DFT results

- Na3Hg6Sn4F23 (sodium mercury tin fluoride) in C2, #5: r²SCAN with independent particles and HSE06's gap, where absorption reaches 1 per μm (remark: by direct transitions alone, 0.17 eV above the indirect gap) E(α = 1 μm⁻¹) 3.34 eV
- Li2CuVS4 in P-42m: r²SCAN+rVV10 with independent particles and HSE06's gap, where absorption reaches 1 per μm (remark: by direct transitions alone, 0.53 eV above the indirect gap) E(α = 1 μm⁻¹) 2.87 eV
- Ba3Ge2O4Te3 in R3m, #160: r²SCAN with independent particles and HSE06's gap, where absorption reaches 1 per μm (remark: 0.55 eV above the gap) E(α = 1 μm⁻¹) 2.93 eV
- LiCa2NS in P4/mmm, gap: own, wavelength: 589, thickness: 500: r²SCAN with independent particles and r²SCAN's gap, where absorption reaches 1 per μm E(α = 1 μm⁻¹) 1.57 eV
- Ca2ZnH6 (calcium zinc hydride) in Fm-3m, #225, gap: own, wavelength: 589, thickness: 500: r²SCAN with independent particles and LDA's gap, where absorption reaches 1 per μm E(α = 1 μm⁻¹) 1.17 eV
- rock salt SrO in Fm-3m, #225: r²SCAN with independent particles and HSE06's gap, where absorption reaches 1 per μm (remark: by direct transitions alone, 0.10 eV above the indirect gap) E(α = 1 μm⁻¹) 4.89 eV
- KScSe2 (potassium scandium selenide) in R-3m, #166, gap: own, wavelength: 589, thickness: 500: r²SCAN+rVV10 with independent particles and r²SCAN+rVV10's gap, where absorption reaches 1 per μm (remark: by direct transitions alone, 0.65 eV above the indirect gap) E(α = 1 μm⁻¹) 2.35 eV
- In4Se3S in R3m: r²SCAN+rVV10 with independent particles and HSE06's gap, where absorption reaches 1 per μm E(α = 1 μm⁻¹) 1.37 eV